Computed values

In₄AsBi₃ (R3m, #160)
functional: r2SCAN+SOC
electronic DOS in a window of about ±0.2 eV centered on the Fermi energy: 0.071 states/eV per atom

ordered BaSe₀.₅Te₀.₅ (R3̄m, #166)
functional: r2SCAN meta-GGA
average electronic part of the relative permittivity: 5.079
directionally averaged long-wavelength refractive index: 2.254
extraordinary minus ordinary refractive index: -0.004

Rh₄Sn₇Pb (P4̄3m, #215)
functional: HSE06 hybrid DFT
formation energy from the elements: -0.5 eV/atom

Be₂Al₂Si₂P₅N (P1, #1), [100] axis strained uniaxially by -1.2%
functional: r2SCAN meta-GGA
elastic strain energy: 1.314 meV atom⁻¹
stress along the uniaxial loading direction (positive for tension): -2.204 GPa

MgCdZnO₃ (P3m1, #156), pressurized to 5 GPa
functional: r2SCAN meta-GGA
lattice thermal conductivity (κxx + κyy + κzz)/3 at 300 K: 13.78 W m⁻¹ K⁻¹
basal-plane (⊥ c) lattice thermal conductivity at T = 300 K: 18.14 W m⁻¹ K⁻¹
κph ∥ c at 300 K: 5.061 W m⁻¹ K⁻¹
κl,avg (300 K, no isotope scattering): 14.54 W m⁻¹ K⁻¹

hexagonal GST-147, [11̄00] axis strained uniaxially by +2.4%
functional: rVV10
softest optical mode frequency at q = 0 (negative if unstable): -43.44 1/cm

MgCd₂Hg₂S₅ (Imm2, #44)
functional: DFT (PBEsol)
hole effective mass (harmonic mean over directions): 0.255 m_e
G_Hill: 16.90 GPa
modulus of elasticity (Hill average): 46.34 GPa
VRH Poisson's ratio: 0.371
polycrystalline longitudinal elastic wave velocity vl: 3.876 km s⁻¹

Ba₂RuZnO₆ (Fm3̄m, #225)
functional: MACE-MPA-0 (machine-learned potential)
remark: not the ground state
G_Hill: 48.26 GPa
modulus of elasticity (Hill average): 127.4 GPa
VRH Poisson's ratio: 0.320
polycrystalline longitudinal elastic wave velocity vl: 5.303 km s⁻¹
isotropic aggregate VS: 2.728 km s⁻¹
Debye temperature ΘD from the average sound velocity: 379.6 K

In3Ga2P3Sb2 (R3m), +3% uniaxial strain along [1-100], other dimensions held
functional: r2SCAN meta-GGA
softest optical mode frequency at q = 0 (negative if unstable): 28.82 1/cm

TiGeSi (Cmmm, #65)
functional: PET-OMat-S (machine-learned potential)
formation energy from the elements: -0.3 eV/atom

LaAuCdSb₂ (P3m1, #156)
functional: HSE06 hybrid DFT
softest optical mode frequency at q = 0 (negative if unstable): 49.47 1/cm

KInO₂ (P3̄m1, #164)
functional: DFT-LDA
formation energy from the elements: -1.9 eV/atom

M'-type lutetium tantalate, -2.4% biaxial strain parallel to (100)
functional: HSE06 hybrid DFT
calculated lowest direct bandgap: 5.943 eV

Hf2CoN (Cmcm), -2.4% uniaxial strain along [010]
functional: r2SCAN meta-GGA
remark: without LO-TO splitting
highest optical phonon frequency at Γ: 501 1/cm

LiNbO3-type ZnGeO3 (R3c)
functional: r2SCAN+D3(BJ)-ATM
average volume per atom: 9 Å3/atom

Cs2MgC2O6 (R-3m)
functional: EV93
calculated lowest direct bandgap: 3.509 eV

CdAgPO₄ (I4̄, #82)
functional: DFT (PBEsol)
electron effective mass: 0.40 m_e

ordered Ca₀.₂₅Sr₀.₇₅S (P4/mmm, #123)
functional: DFT (PBEsol)
remark: without LO-TO splitting
highest optical phonon frequency at Γ: 278 1/cm

VInSbF₆ (P3, #143), -1% biaxial strain parallel to (0001)
functional: r2SCAN+rVV10
largest local spin magnetic moment μ_spin: 2.353 μ_B
elastic strain energy: 0.836 meV atom⁻¹
average in-plane stress (tensile positive): -0.836 GPa

PbGeO4 (P-421m)
functional: BLYP
formation energy from the elements: -1.1 eV/atom

Ti₃WPt₂ (P4/mmm, #123)
functional: MACE-MPA-0 (machine-learned potential)
remark: without LO-TO splitting
highest optical phonon frequency at Γ: 264 1/cm

ScGa₂N₃ (Imm2, #44)
functional: DFT (PBEsol)
remark: doubtful
hole effective mass (harmonic mean over directions): 1.960 m_e

WPtRh (I4mm, #107)
functional: MACE-MPA-0 (machine-learned potential)
softest optical mode frequency at q = 0 (negative if unstable): 101.3 1/cm

CdAl₄P₄Te (R3m, #160), [112̄0] axis strained uniaxially by -1%
functional: DFT (PBEsol)
elastic strain energy: 0.720 meV atom⁻¹
stress along the uniaxial loading direction (positive for tension): -1.026 GPa